Computed values

compound & system & functional & remark & result \\
\hline
reaction MoH2Cp2* → MoH2(cyclo[CCHCHCHCH])(Cp)* + H* on Mo(321) precovered with 10.8 NH per nm² & lateral cell area: 1.67 nm² & harmonic transition-state theory on r2SCAN+rVV10//rev-vdW-DF2 & the same calculation in rev-vdW-DF2 missed its lab check on clean surfaces' barriers; may be too fast, as any rise to the separated fragments isn't counted & log10 of the reactive uptake coefficient at 300 °C, excluding site blocking by the layer -3.7 \\
the reaction RuOF4* → RuOF3* + F* on Ru(0001) precovered with 23.6 B per nm² & 1.02 nm² cell & harmonic transition-state theory on r2SCAN+rVV10//rev-vdW-DF2 & the same calculation in rev-vdW-DF2 missed its lab check on clean surfaces' barriers; the layer has a lower arrangement that the search missed; the search may have missed a lower arrangement of the layer; may be too fast, as any rise to the separated fragments isn't counted & log10 of the probability of reaction per surface impingement from the gas at 300 °C 0.0 \\